Computed values

Formula & Symmetry & System & Functional & Remark & Result \\
\hline
Ir4CuGa3 intermetallic & I4/mmm & neutral Ga-on-Cu antisite defect, 32 atoms per supercell, pure elements as reference & PBEsol & - & formation energy E_f -1.1 eV \\
Ta7NbC4 (tantalum niobium carbide) & P3m1 & Cl dopant on a C site (site 4 of 4), substituted fraction x = 1/16 & PBEsol & - & ΔE_sub 4.1 eV \\
KBaSb (potassium barium antimonide) & P63/mmc & - & r2SCAN & - & a-axis lattice constant 6.031 Å; c lattice constant 7.447 Å \\
TiSn2Pt2Se10 (titanium tin platinum selenide) & P3m1 & Nb dopant on a Pt site (site 1 of 2), substituted fraction x = 1/6 & HSE06 & doubtful & total spin magnetic moment of the cell 1 Bohr magnetons \\
BaMgSnAs2 & Cmc21 & (100) surface, 4.5 Å film & r2SCAN & - & calculated min. direct gap 1.671 eV \\
AuCu4Zn4 & I4/mmm & - & SevenNet-l3i5 (machine-learned potential) & - & V/N 14 A^3/atom \\
HfFe2Al intermetallic & P4/mmm & neutral Fe-on-Hf antisite defect, 32 atoms per supercell, pure elements as reference & r2SCAN & doubtful: two programs disagree under PBEsol & formation energy E_f 0.5 eV \\
ThCdNAs & R-3m & neutral As vacancy, 32-atom cell, from the pure elements & PBEsol & doubtful & formation energy E_f 1.6 eV \\
Al4AsGaSb4 & R3m & (11-20) surface, slab thickness = 8.6 Å & r2SCAN+D3(BJ) & - & E_vac − E_CBM 4.1 eV \\
Ca2CdI6 (calcium cadmium iodide) & C2/m & 2D slab, 3-layer slab & LDA & - & ionisation energy 6.8 eV \\
CoNiSi4 & Pmmn & neutral H interstitial, 24-atom cell & PBEsol & - & max. displacement of host atoms 0.114 Å \\
CsRbMgSn & Amm2 & As substituting for Sn (site 1 of 2), 1 in 8 & r2SCAN & - & a-axis lattice constant 6.685 Å; lattice constant b 11.77 Å; c lattice constant 9.144 Å; mean distance between the dopant and its 2 nearest neighbours 2.594 Å; ΔV_atom/V_atom -1.969 % \\
Mg2Pd9In intermetallic & P4/mmm & neutral Mg vacancy, 24-atom supercell & r2SCAN-L & - & near-Fermi-level density of states (DOS, window half-width ≈ 0.4 eV) 0.876 states/eV per atom \\
HfTa2Sn & P21/m & - & mBEEF & - & near-Fermi-level density of states (DOS, window half-width ≈ 0.4 eV) 0.752 states/eV per atom \\
Rh3Co & P63/mmc & - & r2SCAN & doubtful: two programs disagree under PBEsol & near-Fermi-level density of states (DOS, window half-width ≈ 0.4 eV) 0.971 states/eV per atom \\
CaZnP & C2/m & (110) surface, 7.4 Å film & r2SCAN & - & E_vac − E_CBM 3.8 eV \\
Ge2NbSi2W & C2/m & (1 0 0) surface, slab thickness = 16.3 Å & optB88-vdW & - & near-Fermi-level density of states (DOS, window half-width ≈ 0.2 eV) 0.455 states/eV per atom \\
Ti3AgAl4 intermetallic & P2/m & neutral Ti vacancy (next to 8 Al and 4 Ti), 32 atoms per supercell, pure elements as reference & PBEsol & - & formation energy E_f 1.9 eV \\
Ta3Mo5 intermetallic & P4/mmm & neutral Mo vacancy (next to 2 Mo and 6 Ta), 32-atom supercell & HSE06 & - & near-Fermi-level density of states (DOS, window half-width ≈ 0.4 eV) 0.574 states/eV per atom \\
CuPPtS2 & Cmc21 & - & r2SCAN & - & a-axis lattice constant 3.684 Å; lattice constant b 15.71 Å; c lattice constant 5.734 Å \\
TiW intermetallic & R3 & Sc dopant on a Ti site (12-fold site), substituted fraction x = 1/16 & PBEsol & - & near-Fermi-level density of states (DOS, window half-width ≈ 0.4 eV) 1.053 states/eV per atom \\
CdZn7Se2Te6 & Pmm2 & neutral Zn vacancy (site 2 of 5), 32-atom cell & HSE06 & - & calculated maximum gap around the Fermi energy 1.784 eV; calculated ε(lowest unoccupied) − ε(highest occupied) 0.000 eV \\
TaNb2CrN2 & P4/nmm & Ni substituting for Cr, 1 in 8 & HSE06 & - & near-Fermi-level density of states (DOS, window half-width ≈ 0.4 eV) 0.414 states/eV per atom \\
LaYRuCu & - & (110) film, about 7 Å thick & vdW-DF & - & calculated VBM–CBM gap 0.0 eV \\
Ca2MoN3 (calcium molybdenum nitride) & P-1 & S dopant on a N site (site 2 of 3), substituted fraction x = 1/18 & r2SCAN+rVV10 & doubtful: it includes the strain energy of another functional's geometry & ΔE_sub 0.5 eV \\
Hf2Se & - & (0001) film, about 12 Å thick & r2SCAN & - & near-Fermi-level density of states (DOS, window half-width ≈ 0.2 eV) 1.232 states/eV per atom \\
Mg3YCu8 & P1 & neutral Mg-on-Cu antisite (site 1 of 4), 36-atom cell, from the pure elements & optB88-vdW & doubtful: it includes the strain energy of another functional's geometry & formation energy E_f 0.8 eV \\
V3C & Cmcm & (010) surface, 12.6 Å film & HSE06 & - & calculated VBM–CBM gap 0.0 eV \\
Rb2RuI6 & Fm-3m & (111) surface, 6.4 Å film & PBEsol+SOC & doubtful: it includes the strain energy of another functional's geometry & surface energy σ 0.1 J/m^2 \\
Au3Al2 intermetallic & R-3m & - & r2SCAN & - & a-axis lattice constant 3.095 Å; c lattice constant 30.73 Å \\
Cl3INV & P-1 & - & HSE06+D3 & - & calculated VBM–CBM gap 2.4 eV \\
BaPtPdIn2 intermetallic & P4/nmm & neutral In vacancy (4-fold site), 30 atoms per supercell, pure elements as reference & MACE-MPA-0 (machine-learned potential) & - & formation energy E_f 1.6 eV \\